Calculated properties

Q: What does PBEsol give for ZrMoGe in I4/mmm?
A: The enthalpy of formation is -0.62 eV/atom.

Task: estimate the r2SCAN result for Ag6Cd3Sb4Se9S3 in R3.
Answer: enthalpy of formation -0.34 eV/atom

Q: What does r2SCAN give for Zn2AuAlSe4 in I-42m?
A: The enthalpy of formation is -0.71 eV/atom.

Q: What does r2SCAN give for Ni2B in Fddd?
A: The enthalpy of formation is -0.26 eV/atom.
Experiment gives Ni2B (tetragonal, I4/mcm) a formation enthalpy of -63.8 kJ/mol, or -0.22 eV/atom (298 K).

Task: estimate the r2SCAN result for ZnBe$_4$SiC$_4$ in P$\bar{4}$m2, tetragonal.
Answer: enthalpy of formation 0.24 eV/atom

Task: estimate the r²SCAN+rVV10 result for Ca$_2$Ge$_3$F$_{15}$ in P1, triclinic.
Answer: enthalpy of formation -3.16 eV/atom

Q: What does r2SCAN give for PtNiFe in Imm2, orthorhombic?
A: The enthalpy of formation is -0.23 eV/atom.

Q: What does r2SCAN give for Be2Al3BS8 in P-4?
A: The enthalpy of formation is -1.07 eV/atom.

Q: What does HSE06 give for NbHfGaO$_6$ in P4$_2$nm, tetragonal?
A: The enthalpy of formation is -2.77 eV/atom.

Task: estimate the r²SCAN+rVV10 result for NiVMgLi$_5$As$_4$ in I222, orthorhombic.
Answer: enthalpy of formation -0.66 eV/atom

Task: estimate the r2SCAN result for ordered Ga$_{0.6}$Al$_{1.4}$Se$_3$ in Cc, monoclinic.
Answer: enthalpy of formation -0.91 eV/atom

Q: What does r2SCAN give for Be(OH)2 in P212121?
A: The enthalpy of formation is -1.82 eV/atom.
When it is measured, the formation enthalpy is -216.1 kcal/mol (β, 298 K).